Calculated properties

compound, symmetry, theory, calculated Eg^dir [eV], density [g/cm^3], energy relative to the most stable decomposition products [meV per atom]
Ca3CrO4, Pmmm, HSE06, 2.68, 3.72, 54